First-principles data

ScHfZr2 (space group P4/mmm)
functional: HSE06
Debye temperature Θ$_{D}$ from the average sound velocity: 273.6 K

Al$_{4}$As$_{3}$GaP$_{2}$ (space group Imm2, #44)
functional: GFN1-xTB (tight binding)
Debye temperature Θ$_{D}$ from the average sound velocity: 359.6 K